DFT results

CaZnPb (P63mc), (10-10) surface, 12.2 Å film
functional: HSE06
average DOS within approximately ±0.2 eV of the Fermi level: 0.327 states/eV per atom

(100)-oriented Al₃Ag surface (#129), film thickness 10.1 Å
functional: r2SCAN
average DOS within approximately ±0.2 eV of the Fermi level: 0.379 states/eV per atom

(110)-oriented face-centered cubic Zr surface, film thickness 14.2 Å
functional: LDA
average DOS within approximately ±0.2 eV of the Fermi level: 1.603 states/eV per atom

(110)-oriented ZnZrHfMg surface (#99), film thickness 4.4 Å
functional: r2SCAN
average DOS within approximately ±0.2 eV of the Fermi level: 1.161 states/eV per atom